Calculated properties

Au$_2$Ge$_2$MgSr [C2/m, no. 12]; HSE03 (remark: doubtful); mean density of states in a window of roughly ±0.4 eV centred on E$_F$ 0.344 states/eV per atom
CsMnInCl6 [P312], (11-20) surface, 9.8 Å film; optB88-vdW; net magnetic moment μ 0.6 Bohr magnetons per atom
InNiO$_3$ [R3c, no. 161]; PBEsol+DMFT; calculated band gap 0.0 eV
CuNiZr$_4$ [I422, no. 97]; MACE-MPA-0 (machine-learned potential); formation enthalpy -0.2 eV atom⁻¹
BeHg$_4$STe$_4$ [Cm, no. 8]; DFT (r2SCAN); calculated band gap 0.0 eV
BaS$_3$Sn [Pnma, no. 62], (010)-oriented surface, film thickness 3.9 Å; r2SCAN+D3(BJ); E$_{vac}$ − E$_{VBM}$ 6.6 eV
Ca$_2$MgO$_3$ [P-3m1, no. 164], copper at the magnesium position ($\mathrm{Cu_{Mg}}$), 1 of 4 replaced; rVV10 (remark: doubtful: it includes the strain energy of another functional's geometry); energy of substitution 4.8 eV
magnesium fluorotitanate (MgTiF$_6$) [R-3, no. 148], gallium at the titanium position ($\mathrm{Ga_{Ti}}$), 1 of 4 replaced; optPBE-vdW (remark: doubtful: it includes the strain energy of another functional's geometry); energy of substitution 7.6 eV
V4SbSe8 [F-43m]; DFT (PBEsol); incompressibility 61 GPa
HfS$_2$Se$_2$V [Cm, no. 8], 2D sheet, 1 ML; r2SCAN+D3(BJ); formation enthalpy -1.2 eV atom⁻¹
B$_2$IrPt$_2$ [C2/m, no. 12], (100)-oriented surface, film thickness 12.1 Å; hybrid DFT (HSE06); calculated band gap 0.0 eV
HfMg$_2$O$_4$ [Fd-3m, no. 227], nitrogen at the oxygen position ($\mathrm{N_{O}}$), doped with 3.12% nitrogen; RS-DDH; net μ$_{spin}$ per cell 1 μ_B; maximum local spin moment 0.540 μ_B
Al$_4$Mg$_2$Sr$_3$ [C2/m, no. 12], (010)-oriented surface, film thickness 4.8 Å; hybrid DFT (HSE06); calculated band gap 0.0 eV
Ta5Ga3 [I4/mcm], (101) surface, 11.3 Å film; rev-vdW-DF2 (remark: doubtful: it includes the strain energy of another functional's geometry); surface energy γ 2.5 J m-2
HgPb$_2$SnTe$_4$ [P2/m, no. 10]; DFT (r2SCAN); average distance from Te to its 6 nearest neighbors 3.193 angstrom
Cu$_8$Fe [I4/mmm, no. 139]; PBEsol+DMFT (remark: not the ground state); maximum long-time d-shell magnetic moment in the paramagnetic phase 2.415 μ_B; highest instantaneous on-site magnetic moment of the d electrons 2.611 μ_B
AuSn [P4/mmm], (110) surface, 4.9 Å film; WC (remark: doubtful: it includes the strain energy of another functional's geometry); surface energy γ 0.5 J m-2
Ba$_2$H$_6$Os [Fm-3m, no. 225], neutral hydrogen-site vacancy ($\mathrm{V_{H}}$), 36-atom supercell, elemental reference states; hybrid DFT (HSE06) (remark: doubtful: it includes the strain energy of another functional's geometry); ΔE$_f$ 1.8 eV
niobium(IV) selenide (NbSe$_2$) [P6$_3$/mmc, no. 194]; r2SCAN+rVV10; a-axis lattice constant 3.477 angstrom; lattice constant c 25.10 angstrom; vs expt.: a = 3.44, c = 25.24 Å (4H, phase reported at Nb excess x 0.05-0.17)
CuPt$_3$ [P4/mmm, no. 123], (110)-oriented surface, film thickness 7.7 Å; vdW-DF2 (remark: doubtful: it includes the strain energy of another functional's geometry); surface energy γ 1.2 J m-2
Sc$_4$SiZn$_3$ [R-3m, no. 166], neutral silicon antisite on the zinc site ($\mathrm{Si_{Zn}}$) (next to 8 Sc and 6 Zn), 32-atom host supercell; hybrid DFT (HSE06); mean density of states in a window of roughly ±0.4 eV centred on E$_F$ 0.441 states/eV per atom
As$_2$La$_4$STe [Imma, no. 74], (110)-oriented surface, film thickness 6.1 Å; HISS; mean density of states in a window of roughly ±0.2 eV centred on E$_F$ 0.421 states/eV per atom
Hf$_2$MoZn$_2$ [Cmmm, no. 65]; DFT (PBEsol); calculated band gap 0.0 eV
OSY [Cmce, no. 64]; MACE-MPA-0 (machine-learned potential); frequency of the lowest Γ-point optical mode (negative values denote imaginary frequencies) 107.1 cm^-1